orthorhombic NiGe (space group Pnma), -1% biaxial strain in the (001) plane; DFT (PBEsol); density of states N(E) averaged over approximately EF ± 0.2 eV 0.319 states/eV per atom; strain energy Es 1.740 meV/atom; average in-plane normal stress (+ tensile, − compressive) -2.148 GPa
Mo3 W1 (space group P2/m); DFT (PBEsol); density of states N(E) averaged over approximately EF ± 0.2 eV 0.568 states/eV per atom; mean carrier speed at the Fermi energy 7.177 10⁵ m/s
Ge1 Hf1 Si1 Zr1 (space group Pmmm), on the lattice of ZrTiSiGe; DFT (PBEsol); density of states N(E) averaged over approximately EF ± 0.2 eV 0.392 states/eV per atom; mean carrier speed at the Fermi energy 4.879 10⁵ m/s
Al1 In1 P2 (space group P6̄m2); optB88-vdW (remark: doubtful); density of states N(E) averaged over approximately EF ± 0.2 eV 0.247 states/eV per atom
FeB-type titanium monosilicide, +1% uniaxial strain along [010]; DFT-LDA; density of states N(E) averaged over approximately EF ± 0.2 eV 0.283 states/eV per atom; strain energy Es 0.917 meV/atom; σ_uniaxial (tensile > 0) 2.278 GPa
Hf1 Se5 W1 (space group I4mm); DFT (PBE); density of states N(E) averaged over approximately EF ± 0.2 eV 0.590 states/eV per atom
Ga2 In1 N2 Sb1 (space group I4̄m2); DFT (PBEsol); density of states N(E) averaged over approximately EF ± 0.2 eV 0.267 states/eV per atom
CuCoPtNi (space group Pmmm); DFT (PBEsol); density of states N(E) averaged over approximately EF ± 0.2 eV 1.365 states/eV per atom; electron spin polarization in an energy window around EF -65.39 %; maximum local spin moment 1.795 μB
SrNbPS6 (space group P312); DFT-LDA (remark: doubtful); density of states N(E) averaged over approximately EF ± 0.2 eV 0.147 states/eV per atom
Mo1 Se4 Ta1 (space group P6̄m2), +1.6% uniaxial strain along [11-20], other dimensions held; DFT (PBEsol); density of states N(E) averaged over approximately EF ± 0.2 eV 0.425 states/eV per atom
Ca1 Cd4 Sb4 Zr1 (space group P2/m), -1.5% biaxial strain in the (001) plane; DFT (PBE); density of states N(E) averaged over approximately EF ± 0.2 eV 0.363 states/eV per atom
D022 niobium trialuminide; DFT (PBE); density of states N(E) averaged over approximately EF ± 0.2 eV 0.131 states/eV per atom